Compound & Symmetry & System & Theory & Remark & Energy of the lowest plasmon for the best-conducting or the mean polarisation [eV] \\
\hline
Ti2CdC & P63/mmc & wavelength: 800, thickness: 10 & PBEsol, for the best-conducting or the mean polarisation & above a zero of ε1 at 1.39 eV that is too damped to count & 12.18 \\